Computed values

Within r2SCAN + spin-orbit coupling, holes in SrGaPO (P63mc) is found to have a peak τ-scaled power factor σS²/τ at 300 K of 10 ×10¹⁰ W/(m K² s), a peak τ-scaled power factor σS²/τ at 600 K of 29 ×10¹⁰ W/(m K² s) and a peak τ-scaled power factor σS²/τ at 900 K of 47 ×10¹⁰ W/(m K² s). Within r2SCAN+rVV10 and r2SCAN, rhombohedral CsGeCl3 (R3m) is found to have a highest longitudinal piezoelectric constant e of 0.50 C/m², a longitudinal d_max of 13.1 pC/N, a highest piezoelectric d constant for shear deformation of 15.2 pC/N, a magnitude of the hydrostatic piezoelectric coefficient dh of 26.4 pC/N, a piezoelectric voltage constant g33 maximized over crystal orientation of 132 mV m/N and a largest electromechanical coupling k_t² of 9.5 %. Within HSE06 + spin-orbit coupling, ZnIn4P4S (R3m) is found to have an intrinsic thermopower at 900 K of -548 μV/K. FeAlO3 (R-3) was studied in r2SCAN+U and HSE06, where its ε∞ equals 4.33, its ionic permittivity equals 10.2, its index of refraction (n) equals 2.08, its birefringence Δn equals 0.058, its below-gap reflectance equals 0.123 and its clamped-ion polarisability equals 5.89 Å³ per formula unit.